DFT results

## monoclinic CoPd4B (space group C2/m)
r²SCAN results
formation energy per atom: -0.1 eV/atom

## Sc2Ir5AlB2 (space group Pmmm)
r²SCAN results
magnetization M: 0.0 μB/atom